{"formula": "LaPdCuAl2 intermetallic", "sg": "P4/nmm", "xc": "DFT-r2SCAN", "mean atoms-in-molecules (AIM) basin volume for La [Å3]": 22.2, "mean atoms-in-molecules (AIM) basin volume for Pd [Å3]": 25.0, "mean atoms-in-molecules (AIM) basin volume for Cu [Å3]": 24.6, "mean atoms-in-molecules (AIM) basin volume for Al [Å3]": 11.9}
{"formula": "BaHgSnS4 (barium mercury tin sulfide)", "sg": "Pnn2", "xc": "r2SCAN+rVV10", "mean atoms-in-molecules (AIM) basin volume for Ba [Å3]": 27.0, "mean atoms-in-molecules (AIM) basin volume for Hg [Å3]": 24.9, "mean atoms-in-molecules (AIM) basin volume for Sn [Å3]": 17.6, "mean atoms-in-molecules (AIM) basin volume for S [Å3]": 30.8}